formula  system  method  remark  d_min(Mo–Si), adsorbate Mo to surface Si [Å]  shortest bond from adsorbate Mo to surface Mo [Å]
Mo adatom on Si-terminated Mo₃Si(110) at an Si precoverage of 11.8 nm⁻²  1.35 nm² surface supercell  rev-vdW-DF2  the surface itself rearranges  2.50  2.63